La2W2C3 (C2/m) by SCAN (remark: doubtful: it includes the strain energy of another functional's geometry) -> formation enthalpy -0.2 eV per atom